Simulation summary

When gaseous YCp2(NHtBu) is calculated with PBE0-D3(BJ), the shortest Y-C distance (centre to ligand) is 2.636 Å, the longest Y-C distance (centre to ligand) is 2.649 Å, the Y-N distance (centre to ligand) is 2.156 Å, the intrinsic atomic orbital charge on the central Y is 1.24 e and the Bader charge on the central Y is 1.99 e. We ran PBE0-D3(BJ) on gaseous YCp2(NEt2) and found that its shortest Y-C distance (centre to ligand) is 2.646 Å, its longest Y-C distance (centre to ligand) is 2.676 Å, its Y-N distance (centre to ligand) is 2.178 Å, its intrinsic atomic orbital charge on the central Y is 1.26 e and its Bader charge on the central Y is 2.01 e. When gaseous YCp3(PMe3) is calculated with PBE0-D3(BJ), the shortest Y-C distance (centre to ligand) is 2.681 Å, the longest Y-C distance (centre to ligand) is 2.733 Å, the Y-P distance (centre to ligand) is 2.888 Å, the intrinsic atomic orbital charge on the central Y is 1.05 e and the Bader charge on the central Y is 1.91 e. When gaseous YCp2(NMe2) is calculated with PBE0-D3(BJ), the shortest Y-C distance (centre to ligand) is 2.635 Å, the longest Y-C distance (centre to ligand) is 2.653 Å, the Y-N distance (centre to ligand) is 2.178 Å, the intrinsic atomic orbital charge on the central Y is 1.26 e and the Bader charge on the central Y is 1.99 e.